Formula & Space group & System & observed & Functional & Remark & Result \\
\hline
emplectite (CuBiS$_2$) & - & - & - & r²SCAN & without LO-TO splitting & ω$_{max}$(Γ) 321 cm-1 \\
PbFCl-type CeOBr & - & - & - & PBEsol+U & doubtful: the run may have ended in a false, metastable or unconverged electronic or spin state; without LO-TO splitting & ω$_{max}$(Γ) 422 cm-1 \\
MgZrZn$_6$ & P4/mmm, no. 123 & - & - & r²SCAN & - & crystal density 6.560 g/cm3; mean nearest-neighbor separation 2.795 Å; cell length a 4.093 Å; unit-cell parameter c 7.673 Å; average distance from the Zr site to its 12 nearest neighbors 2.849 Å \\
HfTa$_2$ & P-6m2, no. 187 & - & - & HSE & - & formation energy from the elements 0.26 eV per atom \\
ScGaAlN3 & P3m1 & -1.5% biaxial strain in the (0001) plane & - & TM & - & energy difference ΔE with respect to the unstrained lattice 8.731 meV/atom; mean in-plane stress (negative in compression) -9.408 GPa \\
Pt$_3$SSe$_2$Te$_3$ & P3m1, no. 156 & - & - & HSE06+D3(BJ) & - & K$_0$ 85 GPa \\
YInSe$_2$ & R-3m, no. 166 & - & - & GGA-PBEsol & - & K$_0$ 43 GPa \\
TaCu$_3$ & P-6m2, no. 187 & - & - & MACE-MPA-0 (machine-learned potential) & - & formation energy from the elements 0.17 eV per atom \\
TaNbGe2Si2 & Amm2 & - & - & GGA-PBEsol & - & room-temperature resistivity 10.7 μΩ-cm \\
In$_7$PAs$_6$ & R3m, no. 160 & +1% uniaxial strain along [11-20] & - & SevenNet-0+D3(BJ) (machine-learned potential) & - & cell volume per atom 28.0 Å3/atom \\
Ru$_3$Al$_5$ & P2/m, no. 10 & - & - & HSE & - & near-Fermi-level density of states (DOS, window half-width ≈ 0.2 eV) 0.323 states/eV per atom; shear modulus (VRH average) 64.77 GPa; E$_{Hill}$ 167.0 GPa; Poisson's ratio (Voigt–Reuss–Hill average) 0.289; aggregate compressional wave velocity V$_P$ 6.047 km s⁻¹; transverse sound velocity v$_t$ of the polycrystalline aggregate 3.292 km s⁻¹ \\
In$_2$Ga$_3$NAs$_4$ & R3m, no. 160 & - & - & r²SCAN & - & crystal density 5.608 g/cm3; mean nearest-neighbor separation 2.343 Å; cell length a 3.975 Å; unit-cell parameter c 48.84 Å; average distance from the N site to its 4 nearest neighbors 2.257 Å \\
MgCd$_3$S$_4$ & R3m, no. 160 & -3% biaxial strain in the (10-10) plane & - & mBEEF & - & cell volume per atom 24.2 Å3/atom \\
NbNi$_2$In & Fm-3m, no. 225 & - & - & PET-OMat-S (machine-learned potential) & - & aggregate compressional wave velocity V$_P$ 5.059 km s⁻¹; transverse sound velocity v$_t$ of the polycrystalline aggregate 2.303 km s⁻¹; Debye temperature from elastic constants 314.6 K \\
SbAsN6 & R3 & +1.5% uniaxial strain along [11-20] & - & HSE & - & calculated lowest direct bandgap 1.908 eV \\
Rb$_3$LaCl$_6$ & R-3, no. 148 & - & - & GGA-PBEsol & - & frequency of the lowest Γ-point optical mode (negative values denote imaginary frequencies) 50.15 cm-1; mean clamped-ion dielectric constant 2.456; polarization-averaged long-wavelength refractive index 1.567; signed birefringence (n$_ε$ − n$_ω$) 0.021 \\
InGa$_5$P$_3$Sb$_3$ & P3m1, no. 156 & at 3 GPa & - & GAM & doubtful: differences from other cells or methods may come from unequal k-meshes, smearings or other settings; without LO-TO splitting & ω$_{max}$(Γ) 361 cm-1 \\
RhPdAs & P4/nmm, no. 129 & - & - & HSE & - & frequency of the lowest Γ-point optical mode (negative values denote imaginary frequencies) 57.37 cm-1 \\
TiPt2S6 & C2/m & - & - & r²SCAN+D3(BJ) & - & cell volume per atom 19.6 Å3/atom \\
3C-SiC & - & -0.5% biaxial strain in the (111) plane & unstrained SiC (zincblende, F-43m): a = 4.37 Å; unstrained SiC (β, F-43m): density = 3.2 g/cm³ (powder) & r²SCAN & - & cell length a 4.342 Å; crystal density 3.254 g/cm3; mean nearest-neighbor separation 1.879 Å; minimum first-shell distance around Si 1.879 Å; first-shell Si bond distance (max.) 1.885 Å; (111) out-of-plane strain 0.088 % \\
WTlOI$_2$Br$_2$ & C2/m, no. 12 & - & - & rVV10 & - & K$_0$ 32 GPa \\
Ti2Pd2InGa & P-6m2 & - & - & GGA-PBEsol & - & basal-plane resistivity due to electron-phonon scattering at 300 K 83.75 μΩ-cm; ρ$_{ph}$(300 K) along c 27.56 μΩ-cm; e-ph coupling constant 0.801; electron mean free path at 300 K 2.572 nm \\
ScAl3N4 & P3m1 & -1% biaxial strain in the (0001) plane & - & PET-MAD-S 1.6 (machine-learned potential) & - & average lattice thermal conductivity at 300 K 94.94 W/m·K; 300 K lattice thermal conductivity (LTC) transverse to the c axis 121.4 W/m·K; c-axis phonon thermal conductivity κ$_{ph}$ at T = 300 K 41.94 W/m·K; average lattice thermal conductivity of the isotopically pure crystal at 300 K 95.01 W/m·K \\
ZrRuI$_6$ & P31m, no. 157 & - & - & rVV10 & - & K$_0$ 17 GPa \\
La$_2$Ru$_2$GeSi & P4mm, no. 99 & - & - & r²SCAN & - & cell volume per atom 21.9 Å3/atom \\
AgScZr$_2$ & Pmm2, no. 25 & - & - & GGA-PBEsol & - & calculated E$_{gap}$ 0.00 eV \\
K$_2$CdSnS$_4$ & I-42m, no. 121 & +1.5% biaxial strain in the (110) plane, other dimensions held & - & r²SCAN & - & static ε$_r$ 8.8 \\
ZnAg2SnTe4 & I-42m & - & - & HSE & - & formation energy from the elements -0.32 eV per atom \\
SrCaI$_4$ & P2/m, no. 10 & +1% biaxial strain in the (100) plane & - & rev-vdW-DF2 & without LO-TO splitting & ω$_{max}$(Γ) 186 cm-1 \\
D022 TiAl$_3$ & I4/mmm, no. 139 & - & - & GGA-PBEsol & - & cell volume per atom 15.6 Å3/atom \\
Al$_4$PAs$_3$ & Pm, no. 6 & - & - & GGA-PBEsol & - & hole eff. mass (directional harmonic avg.) 0.315 m_e; shear modulus (VRH average) 39.42 GPa; E$_{Hill}$ 100.8 GPa; Poisson's ratio (Voigt–Reuss–Hill average) 0.278; theoretical Vickers hardness (H$_v$, empirical model) 5.953 GPa \\
Li$_2$Nb$_2$Se$_3$O & P3m1, no. 156 & - & - & HSE & - & cell volume per atom 15.7 Å3/atom \\